Simulation summary

O dangling bond (backed by one Si) with added F near the interface of SiO2 on Si(001) (model 2), in the amorphous SiO$_2$, 3.8 Å away from interface 2; r²SCAN (remark: one site in one model; its depth differs with its charge; the site was built around H, so may be tight; a lower structure may be missing; the passivant doesn't stay bonded at the defect; the defect moves or rebonds away from this site; not checked against measurements); dissociation energy for release of a free F atom, defect charge q = -1 in both initial and final states 3.03 eV; dissociation energy to release a free F atom with the Fermi level at the VBM of Si (positive if bound) 3.03 eV; binding energy E$_b$ with respect to a free F atom (E$_F$ at Si mid-gap, E$_b$ > 0 if bound) 3.03 eV; F detachment energy to a free atom (electron chemical potential at the Si conduction band bottom, positive if bound) 3.03 eV